With CCSD(T)//ωB97X-D3(BJ), we obtain for Sr(OH)(g) + e⁻ → Sr(g) + OH⁻(g) (remark: not checked against measurements) a thermochemical threshold energy at 0 K of 2.25 eV. With r2SCAN+rVV10, we obtain for the reaction AlH3(NMe3) → AlH3* + NMe3 (AlH3(NMe3) = trihydrido(trimethylamine)aluminium) on amorphous Si3N4 with 4.3 NH2 and 4.3 NH per nm² (1.16 nm² cell) (remark: its edge-sharing tetrahedra may be unusually reactive; one patch of a glass that a learned potential made; the slab has a lower form) a length of the new Al-N bond in the product of 1.99 Å.